Calculated properties

At the CCSD(T)//ωB97X-D3(BJ) level, the gas-phase dissociative electron attachment e⁻ + SiMeF3 → SiMeF2 + F⁻ (remark: not checked against measurements) shows a 0 K thermochemical threshold energy of 3.77 eV.

At the PBE0-D3(BJ)//ωB97X-D3(BJ) level, the gas-phase dissociative ionization e⁻ + Ru(PMe3) → Ru + PMe3⁺ + 2 e⁻ (remark: not checked against measurements; an atom's spin-orbit lowering may be too small) shows a 0 K thermochemical threshold energy of 9.05 eV.

At the B2GP-PLYP-D3(BJ)//ωB97X-D3(BJ) level, the gas-phase dissociative electron attachment e⁻ + Ru(allyl)Cl(CO) → Ru(allyl)(CO)⁻ + Cl (remark: not checked against measurements; a ground state's spin is unsure) shows a 0 K thermochemical threshold energy of 2.70 eV.

At the ωB97M-V//ωB97X-D3(BJ) level, the dissociative attachment process e + TiH2Cl2 → H + TiHCl2⁻ in the gas phase (remark: not checked against measurements; unsure, as CCSD(T) disagrees) shows a 0 K thermochemical threshold energy of 0.23 eV.

At the r²SCAN-D4//ωB97X-D3(BJ) level, the gas-phase dissociative electron attachment e⁻ + Hnacnac → CH3NC(CH3)CHCCH3 + NHMe⁻ (parent molecule: N,N'-dimethyl-2,4-pentanediimine (enamine)) (remark: not checked against measurements) shows a 0 K thermochemical threshold energy of 3.92 eV.

At the PBE0-D3(BJ)//ωB97X-D3(BJ) level, the gas-phase ion-pair formation e⁻ + Te(SiMe3)Cl → Te(SiMe3)⁺ + Cl⁻ + e⁻ (remark: not checked against measurements) shows a 0 K thermochemical threshold energy of 6.99 eV.

According to r²SCAN-D4//ωB97X-D3(BJ), H⁺ fragment ion production via e⁻ + RuH2F2 → RuHF2 + H⁺ + 2e⁻ in the gas phase (remark: not checked against measurements) has a 0 K thermochemical threshold energy of 16.12 eV.

At the ωB97M-V//ωB97X-D3(BJ) level, the gas-phase electron-impact dissociative ionization e + MoClBr2 → MoBr2⁺ + Cl + 2e (remark: not checked against measurements) shows a 0 K thermochemical threshold energy of 12.43 eV.

At the PBE0-D3(BJ)//ωB97X-D3(BJ) level, the gas-phase dissociative ionization e⁻ + SiMe3(NH2) → SiMe2(NH2)⁺ + CH3 + 2 e⁻ (remark: not checked against measurements) shows a 0 K thermochemical threshold energy of 9.47 eV.

At the B2GP-PLYP-D3(BJ)//ωB97X-D3(BJ) level, ion-pair production in the gas phase (e + HfF2(NH3) → NH3⁺ + HfF2⁻ + e) (remark: not checked against measurements; the spin-orbit correction may lower a closed shell slightly too much) shows a 0 K thermochemical threshold energy of 10.14 eV.

According to B2GP-PLYP-D3(BJ)//ωB97X-D3(BJ), the gas-phase ion-pair formation e⁻ + MoCp(CO)(NO) → MoCp(CO)⁺ + NO⁻ + e⁻ (remark: not checked against measurements) has a 0 K thermochemical threshold energy of 10.32 eV.

According to r²SCAN-D4//ωB97X-D3(BJ), the gas-phase electron-impact dissociative ionization e + ScOCl → ScCl⁺ + O + 2e (remark: not checked against measurements) has a 0 K thermochemical threshold energy of 13.74 eV.

At the B2GP-PLYP-D3(BJ)//ωB97X-D3(BJ) level, F⁺ fragment ion production via e⁻ + PbF4 → PbF3 + F⁺ + 2e⁻ in the gas phase (remark: not checked against measurements) shows a 0 K thermochemical threshold energy of 20.33 eV.

According to r²SCAN-D4//ωB97X-D3(BJ), the gas-phase ion-pair formation e⁻ + SiCl2(OMe) → SiCl2⁻ + OCH3⁺ (rearranged) + e⁻ (remark: not checked against measurements) has a 0 K thermochemical threshold energy of 9.21 eV.

According to r²SCAN-D4//ωB97X-D3(BJ), the gas-phase dissociative ionization e⁻ + SiH(NHtBu) → SiH + NHtBu⁺ (rearranged) + 2 e⁻ (remark: not checked against measurements) has a 0 K thermochemical threshold energy of 9.18 eV.

At the ωB97M-V//ωB97X-D3(BJ) level, H⁺ fragment ion production via e⁻ + AsHBr2 → AsBr2 + H⁺ + 2e⁻ in the gas phase (remark: not checked against measurements) shows a 0 K thermochemical threshold energy of 16.18 eV.

According to ωB97M-V//ωB97X-D3(BJ), the gas-phase dissociative ionization e⁻ + MgF → Mg⁺ + F + 2 e⁻ (remark: not checked against measurements) has a 0 K thermochemical threshold energy of 11.95 eV.

According to PBE0-D3(BJ)//ωB97X-D3(BJ), the gas-phase dissociative electron attachment e⁻ + IrCp(N2) → Ir(N2) + Cp⁻ (remark: not checked against measurements) has a 0 K thermochemical threshold energy of 1.82 eV.

According to r²SCAN-D4//ωB97X-D3(BJ), the gas-phase electron-impact dissociative ionization e + HfCl4(C2H4) → HfCl3(C2H4)⁺ + Cl + 2e (remark: not checked against measurements) has a 0 K thermochemical threshold energy of 11.24 eV.

At the r²SCAN-D4//ωB97X-D3(BJ) level, the gas-phase dissociative ionization e⁻ + SiMe(CF3) → Si(CF3)⁺ (rearranged) + CH3 + 2 e⁻ (remark: not checked against measurements) shows a 0 K thermochemical threshold energy of 9.81 eV.

At the r²SCAN-D4//ωB97X-D3(BJ) level, electron-induced heterolytic cleavage of an isolated C4H2 molecule into C2H⁺ and C2H⁻ ions (parent molecule: butadiyne) (remark: not checked against measurements) shows a 0 K thermochemical threshold energy of 15.45 eV.

According to B2GP-PLYP-D3(BJ)//ωB97X-D3(BJ), As⁻ production from gas-phase AsF by electron attachment with F atom loss (remark: not checked against measurements) has a 0 K thermochemical threshold energy of 3.46 eV.

At the CCSD(T)//ωB97X-D3(BJ) level, the gas-phase electron-impact dissociative ionization e + CClBr2 → CClBr⁺ + Br + 2e (remark: not checked against measurements) shows a 0 K thermochemical threshold energy of 11.19 eV.

According to r²SCAN-D4//ωB97X-D3(BJ), the dissociative attachment process e + SiHClBr → Cl + SiHBr⁻ in the gas phase (remark: not checked against measurements) has a 0 K thermochemical threshold energy of 2.15 eV.

According to CCSD(T)//ωB97X-D3(BJ), dissociative electron attachment to gas-phase SiF3(NH2) yielding F⁻ and SiF2(NH2) (remark: not checked against measurements) has a 0 K thermochemical threshold energy of 3.75 eV.

At the ωB97M-V//ωB97X-D3(BJ) level, Nb⁻ production from gas-phase NbF by electron attachment with F atom loss (remark: not checked against measurements; an atom's spin-orbit lowering may be too small) shows a 0 K thermochemical threshold energy of 5.18 eV.

At the ωB97M-V//ωB97X-D3(BJ) level, the gas-phase electron-impact dissociative ionization e + SiBr2 → SiBr⁺ + Br + 2e (remark: not checked against measurements) shows a 0 K thermochemical threshold energy of 10.80 eV.

According to B2GP-PLYP-D3(BJ)//ωB97X-D3(BJ), the gas-phase ion-pair formation e⁻ + AlMe2(OH) → AlMe2⁺ + OH⁻ + e⁻ (remark: not checked against measurements) has a 0 K thermochemical threshold energy of 9.96 eV.

According to r²SCAN-D4//ωB97X-D3(BJ), the gas-phase electron-impact dissociative ionization e + ZrH2F → ZrHF⁺ + H + 2e (remark: not checked against measurements) has a 0 K thermochemical threshold energy of 10.18 eV.

According to B2GP-PLYP-D3(BJ)//ωB97X-D3(BJ), dissociative ionization of gaseous WOCl4(C2H4) to WOCl4⁺ + C2H4 + 2e⁻ by electron impact (remark: not checked against measurements) has a 0 K thermochemical threshold energy of 10.64 eV.

At the ωB97M-V//ωB97X-D3(BJ) level, the gas-phase dissociative ionization e⁻ + Ta(NtBu)H3 → TaH3⁺ + NtBu + 2 e⁻ (remark: not checked against measurements) shows a 0 K thermochemical threshold energy of 14.25 eV.

At the CCSD(T)//ωB97X-D3(BJ) level, the gas-phase dissociative electron attachment e⁻ + HfCpF2 → HfF2⁻ + Cp (remark: not checked against measurements) shows a 0 K thermochemical threshold energy of 3.42 eV.